Simulation summary

Within PBE, Hf5N6Nb (space group P-3m1, no. 164) ((0001)-plane biaxial strain: -0.5%) is found to have an electronic density of states near the Fermi level (within about 0.4 eV) of 0.323 states/eV per atom, an energy difference ΔE with respect to the unstrained lattice of 0.964 meV per atom and a mean in-plane stress σ∥ (positive = tensile) of -2.358 GPa.

Within rSCAN, AlHf4N3 (space group P63/mmc, no. 194) is found to have an electronic density of states near the Fermi level (within about 0.4 eV) of 0.212 states/eV per atom.